With GGA-PBEsol, we obtain for the (100) surface of KCdSb (P4/nmm) (4.8 Å film) a surface energy of 0.4 J/m².
Calculations on scheelite ThGeO<sub>4</sub>(0 0 1) surface (14.3 Å thick film) with r²SCAN+D3(BJ)-ATM yield a surface energy of 1.2 J/m².
With r²SCAN, we obtain for Mn<sub>4</sub>Cu(10-11) surface (R-3m, No. 166) (8.5 Å thick film) (remark: doubtful: it includes the strain energy of another functional's geometry) a surface energy of 3.1 J/m².
Calculations on the (11-20) surface of LaNi2Si (R-3m) (8.0 Å film) with PET-MAD-S 1.6 (machine-learned potential) yield a surface energy of 1.5 J/m².
Calculations on ordered Hf<sub>0.5</sub>Ti<sub>0.5</sub>NiSn(1 1 0) surface (Pmn2<sub>1</sub>, No. 31) (3.8 Å thick film) with GGA-PBE yield a surface energy of 1.7 J/m².
Calculations on Hf<sub>2</sub>TaC<sub>3</sub>(0 0 1) surface (I4/mmm, No. 139) (6.9 Å thick film) with GGA-PBEsol (remark: doubtful: it includes the strain energy of another functional's geometry) yield a surface energy of 2.0 J/m².
With PBE+D3(BJ), we obtain for the (11-20) surface of HgZn3S4 (P3m1) (7.7 Å film) (remark: doubtful: it includes the strain energy of another functional's geometry) a surface energy of 0.5 J/m².
With revPBE, we obtain for Sc<sub>3</sub>In<sub>2</sub>AlN<sub>6</sub>(1 0 0) surface (C2/m, No. 12) (4.8 Å thick film) (remark: doubtful: it includes the strain energy of another functional's geometry) a surface energy of 1.9 J/m².